{"compound": "P21/c monoclinic phase of Hf0.5Zr0.5O2 with Ga dopants on 9.38% of cation sites and P co-dopants on 9.38%", "system": "stress-free, one quasi-random Hf13Zr13Ga3P3O64 cell", "method": "r2SCAN+rVV10", "mean static permittivity (at fixed strain)": 17.9, "lowest principal static permittivity (at fixed strain)": 15.3, "middle principal static permittivity (at fixed strain)": 17.1, "highest principal static permittivity (at fixed strain)": 21.3}
{"compound": "diamond cubic Si", "space_group": "Fd-3m", "system": "Al on Si's site next to N on Si's site, net spin 0 μB at charge 0 and 1 μB at charge -1", "method": "HSE06 hybrid DFT", "transition level above valence band (0/-1) [eV]": 1.08, "transition level below conduction band (0/-1) [eV]": 0.06}